Calculated properties

Task: estimate the r2SCAN result for Ti5In2Sb (I4/mmm).
Answer: Vzz at the In nucleus -10.7 ×10²¹ V/m², In quadrupolar asymmetry parameter ηQ 0.00, absolute value of eQV_zz/h at the indium nucleus 201 MHz, highest pure quadrupole resonance frequency of indium 33.4 MHz, Vzz at the Sb nucleus -1.08 ×10²¹ V/m² and Sb quadrupolar asymmetry parameter ηQ 0.00

Task: estimate the r2SCAN+rVV10 result for V2MoTe6 (C2/m).
Answer: V 3d projected DOS at the Fermi level (states/eV per V atom) 0.64, Mo 4d projected DOS at the Fermi level (states/eV per Mo atom) 0.50, Te 5s projected DOS at the Fermi level (states/eV per Te atom) 0.007 and Te 5p projected DOS at the Fermi level (states/eV per Te atom) 0.20

Task: estimate the r2SCAN+rVV10 result for Cs3Pb4Cl12 (Im-3).
Answer: Vzz at the Cs nucleus -3.39 ×10²¹ V/m², Cs quadrupolar asymmetry parameter ηQ 0.59, absolute value of eQV_zz/h at the cesium nucleus 0.281 MHz, highest pure quadrupole resonance frequency of cesium 0.058 MHz, Vzz at the Pb nucleus 5.11 ×10²¹ V/m² and Pb quadrupolar asymmetry parameter ηQ 0.00

Q: What does r2SCAN+rVV10 give for Rb2IrCl6 (Fm-3m)?
A: The atomic volume is 25.9 Å³/atom.

Task: estimate the r2SCAN+rVV10 result for Hf(SeO4)2 (P-3m1).
Answer: ΔHf -1.49 eV/atom

Task: estimate the r2SCAN result for Sr6ZrO8 (Fm-3m).
Answer: shear modulus G 58.6 GPa, Young's modulus 145 GPa, transverse contraction ratio 0.24, mass per unit volume 4.74 g cm⁻³, K 93.0 GPa and elastic anisotropy index Aᵁ 0.01

Q: What does r2SCAN give for Ca7Tl2PbN2 (Cmmm)?
A: The Ca 3d projected DOS at the Fermi level (states/eV per Ca atom) is 0.24, the Tl 6s projected DOS at the Fermi level (states/eV per Tl atom) is 0.018, the Tl 6p projected DOS at the Fermi level (states/eV per Tl atom) is 0.81, the Pb 6s projected DOS at the Fermi level (states/eV per Pb atom) is 0.004, the Pb 6p projected DOS at the Fermi level (states/eV per Pb atom) is 1.05 and the N 2p projected DOS at the Fermi level (states/eV per N atom) is 0.089.

Q: What does r2SCAN give for Sc5CSe4 (I4/m)?
A: The Sc 3d projected DOS at the Fermi level (states/eV per Sc atom) is 0.82, the C 2p projected DOS at the Fermi level (states/eV per C atom) is 0.034 and the Se 4p projected DOS at the Fermi level (states/eV per Se atom) is 0.042.